one CO molecule on free-standing monolayer h-BN with a triangular nine-atom hole (six B and three N) whose 9 rim atoms each carry one H, translocation transition state by r2SCAN+rVV10 (remark: within the noise) -> 4th highest harmonic vibrational frequency of the guest with the sheet fixed 93 1/cm, 5th highest harmonic vibrational frequency of the guest with the sheet fixed 72 1/cm, imag. freq. along the path (fixed sheet) 27 1/cm
single krypton atom on a suspended graphene membrane with one six-membered ring removed and the 6 pore-rim atoms replaced by oxygen, translocation transition state by r2SCAN+rVV10 -> harmonic wavenumber ν̃ of the highest-frequency guest mode (rigid membrane) 160 1/cm, 2nd highest harmonic normal-mode frequency of the guest with all host atoms fixed 145 1/cm
H₂/graphene (one molecule, free-standing sheet, one C6 ring missing, 6 rim C replaced by N), translocation transition state by r2SCAN+rVV10 (remark: the molecule can also react with the sheet; within the noise) -> harmonic wavenumber of the guest with the sheet held still (5th highest mode, negative if imaginary) -95 cm-1